DFT results

Task: estimate the DFT-r2SCAN result for the neutral V_Cl defect in a sheet of CoCl₃ (32 atoms per supercell) (remark: doubtful).
Answer: electron affinity 6.77 eV

Q: What does r2SCAN+SOC give for the Y_Sc defect in ScRh₃B₄ (P6₃/m, No. 176) (1 out of 4) (remark: doubtful: it includes the strain energy of another functional's geometry)?
A: The substitution energy is 0.81 eV.

Task: estimate the vdW-DF2 result for the Ti_Ir defect in Cu3Au-type VIr₃ (1 out of 24).
Answer: density of states within about 0.4 eV of the Fermi level 0.729 states/eV per atom

Q: What does DFT-HSE06 give for the S_Se defect in Ba₃InSe₄Br (Fmmm, No. 69) (1 out of 16)?
A: The lattice constant a is 12.37 Å, the lattice constant b is 12.34 Å, the lattice constant c is 14.99 Å, the mean distance from the doped site to its nearest neighbour is 2.449 Å and the change in volume per atom is -0.535 %.